First-principles data

crystal	symmetry	system	theory	remark	electron affinity [eV]
BaNd2PtO5	P4/mbm	(101) surface, ending in Nd over 2 O, from the bulk band edges	r2SCAN	4f levels left out	1.27
(0 1 0) GaLaS4Sr surface	P21/m	S termination above SrLaGaS2, from the bulk band edges	HSE06	-	3.90
(01-12) F6GaLiRb2 surface	R-3m	Rb termination above F, from the bulk band edges	HSE06	-	-0.32
Sr3V2O8	R-3m	(01-15) surface, ending in O over 2 O, from the bulk band edges	r2SCAN	-	2.99
(0001) CoF6Pt surface	R-3	a half layer of Co termination above 3 F, from the bulk band edges	r2SCAN+U	-	6.89
Pb(OH)Cl (lead hydroxide chloride)	Pnma	(1 0 1) surface plane, Cl termination above H, from the bulk band edges	r2SCAN	-	2.44
Sc2Te3 (scandium sesquitelluride)	C2/m	(1 3 1) surface plane, Sc2Te3 termination above Sc2Te3, from the bulk band edges	r2SCAN+rVV10	-	4.66
RbMgCl3 (rubidium magnesium trichloride)	P63/mmc	(10-11) surface plane, Cl (out of RbCl3) termination above RbCl, from the bulk band edges	HSE06	-	1.34
(0 0 1) AsF4KO surface	P21/c	2 F termination above KF, from the bulk band edges	HSE06	-	2.22
ZnB2O4 (zinc metaborate)	C2/c	(1 0 0) surface plane, B termination above 2 O, from the bulk band edges	HSE06	-	1.38
(1 0 1) PPrS4 surface	I41/acd	3 S termination above 2 S, from the bulk band edges	r2SCAN	4f levels left out	3.47
(1 1 -1) GdO2 surface	C2/m	O termination above O and Gd, from the bulk band edges	r2SCAN	-	1.81
KLaFe(CN)6 (potassium lanthanum ferrocyanide)	P-31c	(10-10) surface plane, 2 N termination above KLaN2, from the bulk band edges	HSE06	-	1.29
(0 1 0) GaLa2N3 surface	C2/c	2 La termination above 2 N, from the bulk band edges	r2SCAN	-	0.35
(1 0 0) CuLa5O7S5Ti2 surface	Pnma	S termination above O, from the bulk band edges	HSE06	-	2.83
(1 1 0) BaNiO8S2 surface	C2/m	O termination above S, O and 2 O, from the bulk band edges	r2SCAN+U	-	4.63
(0001) AsGaGeS surface	P3m1	S termination above Ga, from the bulk band edges	HSE06	-	3.64
(0 0 1) AgCuIn2Te4 surface	I-4	a half layer of Te termination above AgIn, from the bulk band edges	r2SCAN+rVV10	-	4.08
(1 0 3) BrN3Pr6S4 surface	Pnma	Br (out of SBr) termination above PrS, PrBr, S, S (out of SBr) and S, from the bulk band edges	HSE06	4f levels left out	3.39
Ba3AlO4F	Pnma	(100) surface, ending in O over Ba, from the bulk band edges	HSE06	-	-0.31
nordenskiöldine (B2CaO6Sn)	-	(0001) surface plane, a half layer of Ca termination above BO3, from the bulk band edges	r2SCAN	-	0.30
Ca2NF (calcium nitride fluoride)	Fd-3m	(1 0 0) surface plane, Ca termination above NF, from the bulk band edges	r2SCAN	-	0.71
LaNb3O9	P21/m	(10-1) surface, ending in La over 2 O, from the bulk band edges	HSE06	-	2.77
SrAs2O6	P-31m	(10-10) surface, ending in half a plane of SrO2 over As, from the bulk band edges	HSE06	-	2.29